GGA-PBEsol predicts that the (100) surface of Ba2CaS3 [Immm] (8.6 Å film) has a surface energy per unit area of 0.74 J/m2.
r²SCAN+SOC gives the (0001) face of gold (Au) [R$\bar{3}$m] (7.1 Å thick) a surface energy per unit area of 0.87 J/m2. Experiment gives Au (Fm-3m) a mean surface energy of 1.4 J/m² (solid-vapor).
GGA-PBEsol predicts that the (010) surface of Cs2ZnSi [Cmcm] (15.5 Å film) has a surface energy per unit area of 0.37 J/m2.
SevenNet-0+D3(BJ) (machine-learned potential) predicts that the lithium tungstate-IV (001) surface (12.5 Å thick) has a surface energy per unit area of 0.81 J/m2.